Computed values

ZrNiGe (zirconium nickel germanide) (P-62m) by MACE-MPA-0 (machine-learned potential) => lowest q = 0 optical phonon frequency ν_opt (minus sign if imaginary) 101.2 cm-1